Within DFT-PBEsol, O8Sb2Sr3 (No. 166) (biaxial ε_∥ = +2%, (0001) plane) is found to have an energy relative to the unstrained cell of 3.819 meV/atom and a mean in-plane stress, positive in tension of 2.103 GPa.
Within SevenNet-l3i5 (machine-learned potential), Co2U (No. 227) is found to have a formation energy of -0.28 eV/atom.
Within RPA@r2SCAN, CsKCa2As2 (P4mm) is found to have a formation energy of -0.98 eV/atom.
Within DFT-r2SCAN, delta′-Ti2N (I41/amd) (+2.25% biaxial strain in the (110) plane, other dimensions held) is found to have a density of states within about 0.2 eV of the Fermi level of 0.425 states/eV per atom, an energy relative to the unstrained cell of 15.23 meV/atom and a mean in-plane stress, positive in tension of 8.526 GPa.
Within SevenNet-l3i5 (machine-learned potential), In6N2O3 (No. 12) is found to have a lowest optical phonon at the zone centre (negative if imaginary) of -118.3 cm⁻¹.
AlNi5 (Cmmm) was studied in DFT-PBEsol, where its formation energy equals -0.29 eV/atom.
Br4Cs2F2Pb (No. 12) was studied in B3PW91, where its calculated smallest direct gap equals 2.747 eV.
AuGaNiPt (No. 129) was studied in HISS, where its calculated band gap equals 0.00 eV.